Compound; Space group; System; Method; Remark; E_ads (H2O, metal/metalloid ion site) [eV]; ΔΔE_ads(H2O − NH3) at a metal/metalloid ion site [eV]
Ca2Mn3O8; C2/m; (31-1) surface; r²SCAN+U; with the H2O split; -1.34; -0.10